First-principles data

NaHF2 (R-3m) by DFT-LDA => formation energy per atom -2.44 eV per atom [measured: formation enthalpy -216.6 kcal/mol (298 K)]
CsAgBr2F (I4/mmm) by DFT (PBEsol) => formation energy per atom -1.29 eV per atom
Au2Si (Fm-3m) by r2SCAN meta-GGA => formation energy per atom 0.04 eV per atom
Mo2SnSe6 (Cm) by DFT-LDA (remark: doubtful: it includes the strain energy of another functional's geometry) => formation energy per atom -0.42 eV per atom
Sc3Cu4Si4 (Immm) by r2SCAN meta-GGA => formation energy per atom -0.65 eV per atom
Ca2IrO4 (I4/mmm) by DFT-LDA => formation energy per atom -2.31 eV per atom
BaSnHf2O6 (Fm-3m) by r2SCAN meta-GGA => formation energy per atom -3.09 eV per atom
Fe6PtNi (Fm-3m) by r2SCAN meta-GGA (remark: doubtful: it includes the strain energy of another functional's geometry) => formation energy per atom -0.03 eV per atom
Mo3B4 (Immm) by MACE-MPA-0 (machine-learned potential) => formation energy per atom -0.44 eV per atom
Hg2Zn5S7 (I-4m2) by DFT (PBEsol) => formation energy per atom -0.64 eV per atom
HfPo (F-43m) by HSE06 hybrid DFT (remark: doubtful: it includes the strain energy of another functional's geometry) => formation energy per atom 0.65 eV per atom
Zr3PtS4Te4 (P2/m) by r2SCAN+rVV10 => formation energy per atom -1.05 eV per atom